At the r2SCAN level, amorphous In-Ga-Zn oxide (In:Ga:Zn = 3:2:1) (remark: a learned potential made the glass) shows a share of Zn atoms with coordination number 4 of 66 %, a share of Zn atoms with coordination number 5 of 33 % and a share of Zn atoms with coordination number 6 of 1 %.

According to r2SCAN, 4:1:1 amorphous In-Sn-Zn oxide (In:Sn:Zn atomic ratio) (remark: a learned potential made the glass; not checked against measurements) has a share of Zn atoms with coordination number 4 of 57 %, a share of Zn atoms with coordination number 5 of 38 % and a share of Zn atoms with coordination number 6 of 5 %.

According to r2SCAN, 3:1:2 amorphous In-Al-Zn oxide (In:Al:Zn atomic ratio) (remark: a learned potential made the glass; not checked against measurements) has a share of Zn atoms with coordination number 4 of 82 % and a share of Zn atoms with coordination number 5 of 18 %.